{"compound": "fcc Cu(111) / melt-quenched TiN (≈ 15 Å) / fcc Cu(111) trilayer", "system": "lowest-energy of 3 small cells, bottom to top, close-packed rows parallel, twin-related leads", "method": "r²SCAN", "remark": "this method missed its lab check; a learned potential made the glass; the film is partly ordered", "W_sep,rigid at the weakest cut [J/m²]": 2.39, "relaxed work of separation at the weakest unrelaxed cut [J/m²]": 1.93, "rigid work of separation between the lower Cu and the TiN [J/m²]": 2.39, "rigid work of adhesion of the TiN/top Cu interface [J/m²]": 2.54}
{"compound": "low-density amorphous InGaZnO₄ (5.53 g/cm³)", "system": "Zn atom (bonded to 4 O; 3.76 Å from the defect) at an O vacancy (charge 0; the missing O was bonded to 3 In and 1 Zn; nearest metals In at 1.7 Å, Zn at 2.0 Å, In at 2.5 Å, In at 2.9 Å and In at 2.9 Å)", "method": "r²SCAN", "remark": "such values missed their lab check; a learned potential made the glass; the sign means little, as η is near 1", "zinc-67 quadrupolar coupling C_Q [MHz]": 23.8, "EFG asymmetry parameter η": 0.94}
{"compound": "gas-phase reaction AlMe2(OSiMe3) → AlMe2 + OSiMe3", "method": "a collision-limit estimate on r2SCAN-D4//PBE0-D3(BJ)", "remark": "not checked against measurements", "log10 of an upper bound on the high-pressure rate constant in s⁻¹ at 200 °C": -41.0, "log10 of an upper bound on the high-pressure rate constant in s⁻¹ at 300 °C": -30.5, "log10 of an upper bound on the high-pressure rate constant in s⁻¹ at 400 °C": -23.1}
{"compound": "gas-phase reaction SiMe2Cl2 + HF → SiMe2FCl + HCl", "method": "r2SCAN-D4//PBE0-D3(BJ)", "remark": "not checked against measurements; the barrier from the reactants' complex may be much higher", "ΔH^‡ at 298 K for one step, referenced to isolated reactants [kJ mol⁻¹]": 98.4}
{"compound": "gallium nitride (GaN)", "system": "Si at the N position, spin-polarized, total moment 1 μB at charge state +2 and 2 μB at charge state +1, not the lowest-energy structure but a metastable one at charge state +1", "method": "DD-r2SCAN", "remark": "it has rearranged away from the named sites; one charge is never the lowest (negative U); the same atoms are lower as another defect", "mass-weighted structural difference ΔQ = (Σ m_i ΔR_i²)^½ between charge states +2 and +1 [amu^½ Å]": 3.18, "maximum atomic displacement between charge states +2 and +1 [angstrom]": 0.33}
{"compound": "amorphous multicomponent oxide with In, Ga and Zn cations in a mole ratio of 1:1:2", "system": "O atom (bonded to 2 In and 1 Zn; to 2 In, 1 Ga and 1 Zn without the defect; 3.82 Å from the defect) at interstitial H (charge -1; as H on metal; nearest metals Zn at 1.5 Å, In at 2.0 Å, In at 3.3 Å, Zn at 3.6 Å and In at 3.7 Å)", "method": "r²SCAN", "remark": "not checked against measurements; a learned potential made the glass; usually not the lowest form at this charge; includes a lasting rearrangement of the glass; without the cell's charged background, about 0.2 eV higher per unit of positive charge; with the core hole its sign may differ", "initial-state ΔBE(O 1s) vs. the O mean in the defect-free film [eV]": -0.38, "O 1s binding energy shift in the initial-state approximation, relative to the same atom without the defect [eV]": -0.35}
{"compound": "silicon (Si)", "system": "Hf interstitial, charge +2, spin 1, about C3v symmetry, nucleus: Si with 4 Si at 2.35 to 2.36 Å, 5.96 Å from the atom with the most spin, mean of 3 alike", "method": "DD-PBE0 on HSE06 geometries", "remark": "the ground state is unsure; the isotropic part lacks core polarization", "Fermi-contact hyperfine coupling a for silicon-29 [MHz]": -6.98, "axial component b of the ²⁹Si hyperfine tensor (A∥ = a + 2b) [MHz]": -0.31}
{"compound": "dried amorphous SiO2, with strained, exposed Si and 1.4 free OH per nm²", "system": "reaction Mo(CO)6 → Mo(CO)5* + CO, 1.45 nm² cell, gas at 10 Pa", "method": "transition-state theory on HSE06-D3(BJ)//r2SCAN+rVV10", "remark": "not checked against measurements; one patch of a glass that a learned potential made; the slab has a lower form", "−k_B d ln k_des/d(1/T) of the gaseous product at 250 °C [eV]": 0.26, "lg(k_des/s⁻¹) for gaseous product desorption, T = 250 °C": 12.6}
{"compound": "Ti-substituted Pca2₁ Hf₀.₅Zr₀.₅O₂, 6.25% of cation sites", "system": "(111) thin film, in-plane biaxial strain -3%, one Hf₁₅Zr₁₅Ti₂O₆₄ quasirandom supercell, homogeneous ferroelectric switching along the Pbcm path in which O²⁻ penetrates the cation planes", "method": "r²SCAN", "remark": "not checked against measurements", "ΔE_sw (switching barrier) [meV per formula unit]": 118.0, "energy offset of the reversed-polarization state from the starting state, without dopant migration [meV per formula unit]": -4.2, "switched charge density along c divided by two (P_s) [μC/cm²]": 67.1}
{"compound": "gaseous MnO(OH)2", "system": "name: dihydroxooxomanganese", "method": "ωB97M-V//ωB97X-D3(BJ)", "remark": "not checked against measurements", "adiabatic electron affinity E_ea [eV]": 2.37}
{"compound": "monoclinic (P21/c) Hf0.5Zr0.5O2 with uncompensated vacancies on 3.12% of the O sites", "system": "clamped to the polar phase's (111) plane at +2% biaxial strain, in its own lowest orientation, one quasi-random Hf16Zr16O62 cell", "method": "r²SCAN", "remark": "not checked against measurements", "pseudocubic lattice parameter, shortest axis [angstrom]": 4.962, "second-longest pseudocubic lattice parameter [angstrom]": 5.120, "largest of the three pseudocubic cell lengths [angstrom]": 5.329}
{"compound": "t-Hf₀.₅Zr₀.₅O₂ (100) slab in vacuum (P42/nmc, 8 cation layers)", "system": "Miller indices referred to a 3.6 × 3.6 × 5.2 Å cell, alternating Hf and Zr planes, 3 O each replaced by 2 F per surface per 37 Å² cell", "method": "r2SCAN+rVV10", "remark": "not checked against measurements", "polymorph energy of the bulk from which the slab was cut, measured from the monoclinic (P21/c) bulk [meV per cation]": 94.5}